## Rh₄MoAl₅ (space group P4/mmm, #123)
PET-OMat-S (machine-learned potential) results
cell volume per atom: 13.9 Å^3/atom

## Mn₄CoFe₄ (space group I4/mmm, #139)
SevenNet-l3i5 (machine-learned potential) results
elastic constant C44: 177.6 GPa
Poisson's ratio (Hill): 0.308
polycrystalline longitudinal elastic wave velocity v_l: 6.853 km/s
aggregate shear-wave velocity V_S: 3.612 km/s
Debye temperature derived from elastic moduli: 541.9 K

## Ga₃In₅P₄As₄ (space group Cm, #8), +1.5% equibiaxial strain in (010)
DFT (PBEsol) results
cell volume per atom: 25.1 Å^3/atom

## ScHfIrCo (space group F-43m), -2% biaxial strain in the (110) plane
DFT (PBEsol) results
magnetization M: 0.18 μB per atom